Within GGA-PBEsol, the (101) face of Ti4GeSi (P4/mcc) (film thickness 5.8 Å) is found to have a density of states within about 0.2 eV of the Fermi level of 1.123 states/eV per atom.
Within MVS, the (010) face of In3P2As (Cc) (film thickness 12.6 Å) is found to have an ionization energy of 5.68 eV.
Within r2SCAN-L, ZnSiP2 (C2) is found to have a hole mass (harmonic mean over directions) of 0.307 m_e. As measured, ZnSiP2 (I-42d) has a hole mass of 0.4 m_e.
The (100) face of MnInF3 (Ama2) (film thickness 4.1 Å) was studied in BEEF-vdW (remark: not the ground state), where its magnetic moment equals 1.00 μB per atom.